Simulation summary

crystal & system & method & remark & result \\
\hline
a stack of MoSe2, WSe2 and WSe2 (bottom to top) in AbA BcB CaC stacking & sites lettered from the bottom, anions in capitals, strained to a common lattice & rev-vdW-DF2 & not checked against measurements & lattice parameter a 3.297 Å; per-interface interlayer cohesive energy 22.39 meV Å⁻²; electrostatic potential step Δφ across the slab (vacuum above minus below) -66.1 mV; out-of-plane dipole moment per unit area P_2D (positive upward) -0.585 pC/m \\
gaseous Ta(NtBu)F2⁻ & singlet, anion of: (tert-butylimido)difluorotantalum & ωB97X-D3(BJ) & - & Hirshfeld charge of the tantalum atom 0.15 e; total Hirshfeld charge of the NC(CH₃)₃ imido fragment -0.53 e; Hirshfeld charge on each F atom -0.31 e \\